Computed values

r2SCAN ΔSCF on r2SCAN+rVV10 geometries predicts that an As atom (bonded to 3 Pt of the surface) of reacted AsH3 (split into As (on Pt) and 3 × H (on Pt)) on bare Pt(111) (coverage 0.94 per nm²) (remark: its lab check passed, but had no case like this; its calibration, in a metal, may not carry over; other products may be lower) has an As 3d5/2 binding energy (referenced to the Fermi level, calibrated to one measured line) of 41.00 eV.

ωB97M-V//ωB97X-D3(BJ) predicts that the gas-phase dissociation TeMe(NHtBu)⁻ → Te(NHtBu) + CH3⁻ (remark: not checked against measurements) has a dissociation energy at 0 K of 2.13 eV.

TASK on r2SCAN+rVV10 geometries predicts that an orthorhombic (Pca2_1) Hf0.5Zr0.5O2(001) ferroelectric capacitor with N-terminated TiN(111) electrodes at zero bias (8 cation planes thick, ordered alloy, rock-salt TiN strained to fit the film, abrupt single-domain model, polarization counted from cubic fluorite, with 1/2 O removed for each outermost cation at its top interface) (remark: not checked against measurements; an electrode reconstructed; such voltages were far off in lab checks, mostly with the wrong sign) has a built-in voltage V_bi (top minus bottom electron barrier, D = 0) of -0.77 V.

ωB97X-D3(BJ) gives the gas-phase protonolysis TS for MoOCl4 + CH3SH → MoO(CH3S)Cl3 + HCl (along the singlet reaction coordinate) a bond-forming H···Cl distance of 1.58 Å and a H–Cl Mayer bond order (forming bond) of 0.44.

DFT (PBEsol) gives the band of the antisymmetric C-H stretch of CH3 bonded to Si (4 modes per cell) at the reacting site after the step O-H* + SiMe3(OMe) → O-SiMe2(OMe)* + CH4 on alpha-cristobalite SiO2 (101) surface carrying 4.9 × 10¹⁴ single silanols/cm² (computational cell 1.6 nm² in area) (remark: not checked against measurements; the product may have lower forms; rough, from few k-points) an infrared band strength per cell, summed over the two in-plane axes of 11 km/mol.

DFT (PBEsol) predicts that amorphous Ru54Al36O10 (a-Ru54Al36O10) (rapidly cooled from the liquid state) (remark: its elements have begun to separate, so it may depend on the cell's size; a learned potential made the glass) has a DOS(E_F) of 0.68 states/(eV atom).

HSE06 on r2SCAN geometries gives an H atom (neighbours Zn at 1.87 Å (which has 3 O), In at 2.00 Å (5 O); nearest O at 2.38 and 2.55 Å) at an O vacancy with one H 2.1 Å away (charge -1; as H on metal; the missing O was bonded to 2 In and 2 Zn; the metals nearest to the vacant site are In at 1.4 Å, Zn at 2.2 Å, Zn at 2.6 Å, Zn at 2.7 Å and In at 2.7 Å) in amorphous phase of In-Ga-Zn-O with 5:1:6 cation stoichiometry (remark: such values missed their lab check, which had only other elements; a learned potential made the glass; the structure isn't a minimum in HSE06; it may ionize in a larger cell; metals trap two of the electrons, and in HSE06 such forms are almost never as stable as charge +1) a quadrupolar coupling C_Q(²H) of 0.041 MHz and an asymmetry parameter η of the electric field gradient tensor of 0.13.

r2SCAN molecular dynamics gives the recoil ejection of MoH from the surface of initially bare Mo(110), then modified (added H: 21.5 per nm²) (kick along the outward normal to the group MoH as a whole with ligands that it shared with its neighbours, which has 10 Mo-Mo, 3 Mo-H and 1 H-Mo bonds to the surface and whose Mo lies 1.17 Å below the highest atom, 0.84 nm² cell at 0 K, one trajectory after a recoil of 10.29 eV, the departing fragment being the kicked atoms with any ligands that hung on them, less any that have broken away) a maximum decelerating force on the outgoing fragment of 3.72 eV/Å and an elevation gain of the outgoing fragment where the pull-back force peaks of 0.40 Å.

optB88-vdW//rev-vdW-DF2 gives SiH2Cl on Mo3Si(110) with Si termination and an F precoverage of 14.8 per nm² (slab area 1.35 × 10⁻¹⁴ cm² per cell) (remark: the same calculation in rev-vdW-DF2 missed its lab check on clean surfaces; the surface itself rearranges; the layer rearranges into a lower form than its reference; the layer has a lower arrangement that the search missed; may include a further rebuilding of the surface) a formation energy referenced to gas-phase SiH4, HCl and H2 of -0.64 eV and a change in adsorption energy relative to the clean surface (positive = weaker binding) of 1.29 eV.

r2SCAN on HSE06 geometries predicts that a complex of a gallium-on-arsenic antisite defect and a sulfur dopant on an arsenic site in zinc-blende GaAs (charge +1, spin 1, about Cs symmetry, nucleus: S with 4 Ga at 2.44 to 2.50 Å, part of the defect, 4.03 Å from the atom with the most spin) (remark: the ground state is unsure) has a ³³S quadrupolar coupling constant C_Q of 3.29 MHz and an atomic spin population (Voronoi partitioning) of 0.004 electrons.

G0W0@ωB97X-D3(BJ)//ωB97X-D3(BJ) gives gaseous HfCl2(OMe)2 (name: dichlorodimethoxohafnium) (remark: not checked against measurements) a binding energy of occupied level 1 counted down from the HOMO, degenerate levels counted once of 11.1 eV, a binding energy of occupied level 2 counted down from the HOMO, degenerate levels counted once of 11.1 eV, a binding energy of occupied level 3 counted down from the HOMO, degenerate levels counted once of 11.7 eV, a binding energy of occupied level 4 counted down from the HOMO, degenerate levels counted once of 11.9 eV, a binding energy of occupied level 5 counted down from the HOMO, degenerate levels counted once of 12.2 eV and a binding energy of occupied level 6 counted down from the HOMO, degenerate levels counted once of 12.6 eV.

DFT (r2SCAN) predicts that phosphorus on Al sites in the Al3Sc(111) / Ti-terminated TiN(111) coincidence interface (solute at an Al site, 1.1 Å from the interface plane, 0.87 nm² of interface per solute atom, matching 1:4 surface unit cells, rotated 0°, TiN at -3.4% and -3.4% strain) (remark: not checked against measurements; an idealized interface, with no sites tried inside the TiN) has a segregation energy relative to a substitutional site in bulk Al3Sc (negative = favorable segregation) of -0.67 eV.

harmonic transition-state theory on rev-vdW-DF2 gives the reaction TiCpCl3* + H* → TiCl3* + CpH* on Si/Ti-terminated C54-TiSi2(131) (axes a < b < c) (remark: this method missed its lab check on barriers; the saddle is only one stage's, and another may be higher; DFT didn't follow the whole path) a log10 of the forward reaction rate per site in s⁻¹ at unit coverages and 200 °C of -3.1, a log10 of the forward reaction rate per site in s⁻¹ at unit coverages and 300 °C of -0.4, a log10 of the forward reaction rate per site in s⁻¹ at unit coverages and 400 °C of 1.5 and a 300 °C reverse rate constant per site at unit coverages, log10(k/s⁻¹) of -6.1.

harmonic transition-state theory on r2SCAN+rVV10//rev-vdW-DF2 gives the reaction CO2* → CO* + O* on Si-terminated tetragonal MoSi2(112) precovered with 9.7 CO per nm² (1.24 nm² cell) (remark: the same calculation in rev-vdW-DF2 missed its lab check on clean surfaces' barriers; the surface itself rearranges; the layer rearranges into a lower form than its reference; an adsorbed state may be short-lived; the layer has a lower arrangement that the search missed; the layer rearranges into a higher form than its reference, and a lower one may exist; may include a further rebuilding of the surface; the products may have a lower form, or attract; may be too fast, as any rise to the separated fragments isn't counted) a 300 °C reverse rate constant per site at unit coverages, log10(k/s⁻¹) of 13.1.

DFT (r2SCAN) predicts that a Si dangling bond (backed by two Si and one Ge, a centre of the Pb family) near the interface of SiO2 on Si0.5Ge0.5(001) coherently strained to Si (0.9 Å into the Si0.5Ge0.5 from interface 1, total charge 0, reaction: Si-F + H2O → Si-OH + HF) (remark: one path at one site in one model; the reactants have a lower arrangement; only H's modes are counted, with one too many at the saddle; not checked against measurements) has a ZPE correction to the forward barrier (H) of -0.093 eV, a ΔE_ZPE‡ (forward, D) of -0.066 eV, a ΔZPE of the reverse barrier with hydrogen of -0.067 eV, a zero-point vibrational energy correction to the reverse activation barrier, deuterium isotope of -0.047 eV, a change in reaction energy due to zero-point energy, for hydrogen of -0.026 eV and a zero-point energy contribution to ΔE of reaction, with deuterium of -0.018 eV.

ωB97X-D3(BJ) gives the gas-phase oxidative addition Rh(EtCp) + PH3 → RhH(EtCp)(PH2) a net charge on the Rh atom in reactant 1 by Hirshfeld partitioning of 0.23 e, a length of the phosphorus–hydrogen bond that reacts in the second reactant of 1.42 Å, a P–H Mayer bond order in the second reactant (reacting bond) of 0.98 and a charge on the phosphorus centre in the second reactant by Hirshfeld partitioning of 0.02 e.

PBEsol ΔSCF on r2SCAN+rVV10 geometries predicts that an S atom (in F2S; bonded to 2 F, and to Ge of the surface) of reacted SF4 (split into F2S (on Ge) and 2 × F (on Ge)) on bare Ge(100) p(2×2) surface with tilted dimers (adsorbed at an areal density of 0.78/nm²) (remark: not checked against measurements; other products may be lower; less sure, as electrons probably drifted into a level that the hole pulls down) has a XPS chemical shift of S 2p3/2 vs. S bonded to 4 F in SF4(g) of -6.74 eV.

hybrid DFT (HSE06) gives a Si vacancy with added 3 H near the interface of nitrided SiO2 on 4H-SiC(11-20) (2.2 Å from interface 1, 4H-SiC side) (remark: one site in one model) a M_tot (spin) for charge state +1 of 0.00 μB.

DFT (r2SCAN) gives substitutional As on the Ga site at the Ga-core 90° Shockley partial in cubic GaP [F-43m] (Burgers vector 1/6⟨112⟩, line along ⟨110⟩, glide plane (111), core structure: glide set, with the double-period reconstruction, one defect per 15.4 Å of line) (remark: this method missed its lab check in Si; includes the potential of a charged line, which depends on the cell) a segregation energy to the dislocation with E_F at VBM + 0.45 eV, sign chosen so that positive means attraction of 2.18 eV and a segregation energy to the dislocation with E_F at VBM + 1.27 eV, sign chosen so that positive means attraction of 1.45 eV.

harmonic transition-state theory on optB88-vdW//rev-vdW-DF2 gives the reaction RuCp2* → Ru(cyclo[CCHCHCHCH])(Cp)* + H* on Al-terminated RuAl(100) precovered with 2.5 (Cp) per nm² (slab area 1.61 × 10⁻¹⁴ cm² per cell) (remark: the same calculation in rev-vdW-DF2 missed its lab check on clean surfaces' barriers; the saddle has no imaginary mode on a rigid slab; the barrier may be too low, as DFT didn't follow the whole path; DFT didn't follow the whole path; may be too fast, as any rise to the separated fragments isn't counted) a lg(k_fwd/s⁻¹) at 200 °C of -2.8, a lg(k_fwd/s⁻¹) at 300 °C of -0.3, a lg(k_fwd/s⁻¹) at 400 °C of 1.4 and a decadic logarithm of the reactive sticking coefficient at 300 °C in the absence of blocking by the layer of -9.8.

ωB97M-V//ωB97X-D3(BJ) gives the gas-phase dissociation LaCl3(thf)⁺ → LaCl2(thf) + Cl⁺ (thf: tetrahydrofuran) (remark: not checked against measurements) a dissociation energy at 0 K of 9.21 eV.

RPBE gives Cl at the asymmetric 61.9° grain boundary (1 -5 5)/(-7 -1 1) (Σ17) in fluorite CoSi2 (most stable arrangement found, 3.96 solute atoms per nm²) (remark: not checked against measurements; the solute changed the boundary's structure; counted from an added atom in the bulk, though it's lower there on a host's site; a lower structure may exist) a segregation energy from an interstitial site in bulk CoSi2 (negative if bound) (mean per solute atom) of -2.32 eV.

transition-state theory with Eckart tunneling on PW6B95-D3(BJ)//ωB97X-D3(BJ) predicts that the gas-phase ligand-exchange reaction TaHI4 + AlH3 → TaH2I3 + AlH2I (remark: not checked against measurements; in ωB97M-V at 300 °C it's limited by collisions, so only an upper bound; overstated, as the saddle lies below the reactants) has a log10(k_∞/cm³ molecule⁻¹ s⁻¹) at 100 °C of -9.4, a log10(k_∞/cm³ molecule⁻¹ s⁻¹) at 200 °C of -9.3, a log10(k_∞/cm³ molecule⁻¹ s⁻¹) at 300 °C of -9.3 and a log10(k_∞/cm³ molecule⁻¹ s⁻¹) at 400 °C of -9.3.

RPBE on r2SCAN geometries predicts that tantalum diffusing by the vacancy mechanism in tetragonal IrO2 [P4_2/mnm] (on the Ir sublattice, in a pair with one Ir vacancy) (remark: the same calculation in r2SCAN missed its lab check; a lower path may be missing) has an activation energy of diffusion at a fixed vacancy concentration of 3.80 eV.

TASK gives interstitial O near the a-Al2O3/a-SiO2 interface (0.9 Å from interface 2 in a-Al2O3, bonded to 4 Al for q = +2 and to 4 Al for q = -2) (remark: one site in one model; one charge is only metastable; the glass itself may hold the carrier; the defect moves or rebonds away from this site; not converged with the cell's size; the same calculation in HSE06 missed its lab check) a +1/0 CTL referenced to the VBM of amorphous Al2O3 of -0.65 eV.

r2SCAN+rVV10 gives initially adsorbate-free bixbyite Y2O3(111) with 9.3 O per nm² swapped for S (periodic surface cell, 1.94 nm² in area) (remark: a rebuilt layer, which a real surface needn't reach) a Bader charge before modification (mean), lifted surface Y bonded to 3 added S of 2.19 e, a mean Bader charge on the modified surface, lifted Y bonded to 3 added S of 2.05 e, an average pre-modification Y–O bond distance over the unbroken backbonds of lifted surface Y coordinated to 3 added S of 2.232 Å and a mean interatomic distance r(Y–O) in the modified structure for intact back bonds of outward-displaced surface Y coordinated by 3 added S of 2.054 Å.

DFT (r2SCAN) gives a complex of a silicon dopant on a hafnium site and a silicon dopant on a hafnium site in monoclinic HfO2 (charge +1, C1 symmetry, local vibrational mode: the highest of 2, mainly a stretch of O-Si) a squared amplitude of the normalised mass-weighted eigenvector on one O atom at a distance of 1.64 Å from the defect Si of 0.74, a mode kinetic energy fraction on the defect Si with the shorter nearest-neighbor Si–O distance of 0.17 and a squared amplitude of the normalised mass-weighted eigenvector on one O atom at a distance of 1.71 Å from the defect Si of 0.03.

PBEsol + non-self-consistent spin-orbit coupling on rescaled r2SCAN geometries predicts that an unsupported (111) film with a thickness of 0.42 nm, made of cubic OsSi [Pm-3m] (5 atomic layers thick, Si-terminated top and bottom, current in the [10-1] direction at 300 K) (remark: not checked against measurements) has a ballistic electrical conductance per unit transverse length of 4.78 G₀/nm, a ballistic conductance per unit cross-sectional area of 0.874 ×10¹⁵ S/m², a (G_bal/A)/(G_bal/A)_bulk of 2.56 and an electrical conductivity normalized to the bulk value for the same constant relaxation time of 1.56.

DFT (r2SCAN) predicts that an O atom (bonded to 2 In and 1 Zn; 1.52 Å from the defect) at interstitial H (charge +1; as a hydroxyl; nearest metals Zn at 2.5 Å, In at 2.6 Å, In at 2.6 Å, In at 2.7 Å and In at 3.1 Å) in a-In-Zn-O (cation ratio In:Zn = 1:1) (remark: such values missed their lab check; a learned potential made the glass; includes a lasting rearrangement of the glass) has a ¹⁷O quadrupole coupling constant (C_Q) of 2.95 MHz and an asymmetry parameter η of the electric field gradient tensor of 0.30.

HSE06 on r2SCAN+rVV10 geometries gives orthorhombic antipolar Hf0.5Zr0.5O2 (space group No. 61, Pbca) containing aluminum on 12.5% of its cation sites and charge-balancing oxygen vacancies on 3.12% of its O sites (on a (001) polar-phase template at 0% epitaxial strain, in its own energetically favored orientation, one Hf14Zr14Al4O62 quasirandom configuration) (remark: not checked against measurements; a more distorted form of the stress-free polar phase is lower) an energy relative to the polar o-phase (Pca2_1) film of 7.4 meV per formula unit.

DD-PBE0 on HSE06 geometries gives Zn on Sn's site in rutile SnO2 [P42/mnm] (charge -1, spin 1/2, about Cs symmetry, nucleus: Sn with 6 O at 2.02 to 2.09 Å, 4.82 Å from the atom with the most spin, mean of 2 alike) (remark: the isotropic part lacks core polarization) an isotropic component of the tin-119 hyperfine tensor of 13.0 MHz and an axial component b of the tin-119 hyperfine tensor (A∥ = A_iso + 2b) of -0.86 MHz.

hybrid DFT (HSE06) predicts that interstitial O near the interface of amorphous Al2O3 on bixbyite In2O3(001) (0.4 Å into the amorphous Al2O3 from interface 2, bonded to 2 Al + 1 In at charge +2, bonded to 4 Al at charge -2, Fermi level at the VBM of bixbyite In2O3, against O2 molecules) (remark: one site in one model; its depth differs with its charge; not checked against measurements) has a formation energy (q = -2) of 6.14 eV.